Computed values

crystal; system; theory; remark; energy relative to AbC AcB stacking [meV per unit cell]; interlayer spacing between the facing atomic planes [Å]; electrostatic potential step (vacuum above minus below) [mV]; interlayer shear mode of rigid layers [cm-1]; interlayer breathing mode of rigid layers [cm-1]
SnS₂-supported ZrSSe layer (Se-Zr-S upward) in AbC BaC registry; stacking listed bottom to top, anions in uppercase, layers strained to a common in-plane lattice constant; LDA; not checked against measurements; -17.91; 2.800; -33.1; 21.4; 38.4